Simulation summary

With LAK on r²SCAN geometries, we obtain for a Ga atom (neighbours O at 1.82, 1.85, 1.86 and 1.92 Å; nearest metal Zn at 2.86 Å; 4.12 Å from the defect) at an O vacancy (charge +1; the missing O was bonded to 2 In and 1 Ga; nearest metals In at 1.7 Å, Ga at 1.9 Å, In at 2.3 Å, Ga at 3.7 Å and Ga at 3.7 Å) in amorphous InGaZnO4 (remark: not checked against measurements; a learned potential made the glass; the isotropic part lacks core polarization; this form is never the stable one in HSE06) an isotropic ⁶⁹Ga hyperfine coupling of 56.6 MHz, a principal ⁶⁹Ga hyperfine value (smallest in size) of 53.5 MHz, a principal ⁶⁹Ga hyperfine value (middle in size) of 53.8 MHz and a principal ⁶⁹Ga hyperfine value (largest in size) of 62.6 MHz.
Calculations on a Ga atom (neighbours O at 1.81, 1.84, 1.85 and 1.86 Å; nearest metal Ga at 2.82 Å; 2.36 Å from the defect) at an O vacancy holding two H (charge +1; as two H on metals; the missing O was bonded to 2 Ga and 2 Zn; nearest metals Ga at 2.0 Å, Zn at 2.0 Å, Zn at 2.3 Å, Ga at 2.4 Å and Ga at 3.3 Å) in amorphous Ga-Zn oxide (Ga:Zn = 5:1) with LAK on r²SCAN geometries (remark: a learned potential made the glass; the isotropic part lacks core polarization; this form is never the stable one in HSE06) yield an isotropic ⁶⁹Ga hyperfine coupling of -24.5 MHz, a principal ⁶⁹Ga hyperfine value (smallest in size) of -21.7 MHz, a principal ⁶⁹Ga hyperfine value (middle in size) of -25.3 MHz and a principal ⁶⁹Ga hyperfine value (largest in size) of -26.5 MHz.
Calculations on a Ga atom (neighbours O at 1.85, 1.85, 1.86 and 1.89 Å; nearest metal Ga at 3.02 Å; 4.64 Å from the defect) at an O vacancy holding one H (charge 0; as H on metal; the missing O was bonded to 3 Ga; nearest metals Ga at 1.8 Å, Ga at 2.0 Å, Ga at 2.1 Å, Ga at 3.2 Å and Ga at 3.4 Å) in glassy Ga2O3 with LAK on r²SCAN geometries (remark: not checked against measurements; a learned potential made the glass; the isotropic part lacks core polarization; this form is never the stable one in HSE06) yield an isotropic ⁶⁹Ga hyperfine coupling of 48.2 MHz, a principal ⁶⁹Ga hyperfine value (smallest in size) of 45.9 MHz, a principal ⁶⁹Ga hyperfine value (middle in size) of 46.0 MHz and a principal ⁶⁹Ga hyperfine value (largest in size) of 52.7 MHz.